{"formula": "TiSn3S3Se5", "sg": "P3m1", "xc": "rev-vdW-DF2", "lattice constant a [Å]": 3.729, "unit cell dimension c [Å]": 23.98, "crystal density [g cm⁻³]": 5.148, "mean nearest-neighbor separation [Å]": 2.630}
{"formula": "ordered Zn0.5Cd0.5O", "sg": "P4/mmm", "case": "pressurized to 6 GPa", "xc": "PBEsol", "lattice constant a [Å]": 3.168, "unit cell dimension c [Å]": 4.468, "crystal density [g cm⁻³]": 7.767, "mean nearest-neighbor separation [Å]": 2.234, "shortest O–X distance (X in the first shell) [Å]": 2.234, "distance from O to its farthest first-shell neighbor [Å]": 2.240}